formula	symmetry	system	method	remark	surface formation energy [J/m^2]	lab value
(0001)-oriented hcp cobalt surface	P6₃/mmc, No. 194	film thickness 17.8 Å	PBE+D2	doubtful: it includes the strain energy of another functional's geometry	3.01	Co (β (HCP), P63/mmc): mean surface energy 2.1 J/m²
(0001)-oriented C40 tantalum disilicide surface	P6₂22, No. 180	film thickness 8.8 Å	PBE	-	2.34	-